DFT results

ZrCrAl5 (space group P4/mmm) by r2SCAN meta-GGA → real permittivity ε′ at 633 nm 3.1, imaginary dielectric function ε2(633 nm) 17
Li₄AgGaAl₂ (space group P4̄m2) by r2SCAN meta-GGA → real permittivity ε′ at 633 nm 2.5, imaginary dielectric function ε2(633 nm) 7.1
terbium arsenide (space group Fm3̄m) by r2SCAN meta-GGA → real permittivity ε′ at 633 nm 7.6, imaginary dielectric function ε2(633 nm) 10
PdTi6S12 (space group C2/m) by r2SCAN meta-GGA → real permittivity ε′ at 633 nm 6.7, imaginary dielectric function ε2(633 nm) 14
Y3Mg8 (space group R-3m) by r2SCAN meta-GGA → real permittivity ε′ at 633 nm -5.5, imaginary dielectric function ε2(633 nm) 20
ordered Hf₀.₅Zr₀.₅Sb₀.₅As₀.₅ (space group P6₃mc) by r2SCAN meta-GGA → real permittivity ε′ at 633 nm 4.3, imaginary dielectric function ε2(633 nm) 17
YAgGa (space group P6̄m2) by r2SCAN meta-GGA → real permittivity ε′ at 633 nm -4.6, imaginary dielectric function ε2(633 nm) 19
Pd7Bi (space group Fm-3m) by r2SCAN meta-GGA → real permittivity ε′ at 633 nm -12, imaginary dielectric function ε2(633 nm) 25
BaPdPtGa2 (space group I-4m2) by r2SCAN meta-GGA → real permittivity ε′ at 633 nm -7.3, imaginary dielectric function ε2(633 nm) 9.1
Zr2InBi2 (space group P4/mbm) by r²SCAN+rVV10 → real permittivity ε′ at 633 nm 5.5, imaginary dielectric function ε2(633 nm) 23
Sr₂Au₂Ga₃ (space group C2/m) by r2SCAN meta-GGA → real permittivity ε′ at 633 nm -7.6, imaginary dielectric function ε2(633 nm) 14
Ag5Te2Se2 (space group C2/m) by r²SCAN+rVV10 → real permittivity ε′ at 633 nm 6.4, imaginary dielectric function ε2(633 nm) 8.4
Hf₃Pd₁₂Ag (space group P4/mmm) by r2SCAN meta-GGA → real permittivity ε′ at 633 nm 24, imaginary dielectric function ε2(633 nm) 28
NpAu₂Si₂ (space group I4/mmm) by r2SCAN meta-GGA → real permittivity ε′ at 633 nm 3.8, imaginary dielectric function ε2(633 nm) 19
CaAl2 (space group Imma) by r2SCAN meta-GGA → real permittivity ε′ at 633 nm 6.4, imaginary dielectric function ε2(633 nm) 31
Ti₄GaAsN₂ (space group P6̄m2) by r2SCAN meta-GGA → real permittivity ε′ at 633 nm 5.1, imaginary dielectric function ε2(633 nm) 23